With HSE06, we obtain for the C_{O}–Sc_{Hf} complex in monoclinic HfO2 (space group P2_1/c) (charge +1, spin 1, on the O site with 3 Hf at a mean 2.08 Å, about C1 symmetry, nucleus: Hf with 6 O at 2.04 to 2.27 Å and 1 C at 2.46 Å, 2.46 Å from the atom with the most spin) (remark: the ground state is unsure; the isotropic part lacks core polarization) an A_iso(¹⁷⁷Hf) of 49.9 MHz and a ¹⁷⁷Hf anisotropic hyperfine parameter b (A∥ = a + 2b) of 4.76 MHz.